{"compound": "tetragonal Sr2Sc7Hf2In3C3O2", "space_group": "No. 99", "method": "DFT-r2SCAN", "volume [Å³/atom]": 19.5}
{"compound": "cubic LiThPtIn", "space_group": "No. 216", "method": "DFT-r2SCAN", "volume [Å³/atom]": 20.6}
{"compound": "Au3InSb2", "space_group": "I4/mmm", "method": "DFT-r2SCAN", "volume [Å³/atom]": 23.2}
{"compound": "monoclinic Rb2Zn2ThSeS4", "space_group": "No. 12", "method": "DFT-r2SCAN", "volume [Å³/atom]": 28.0}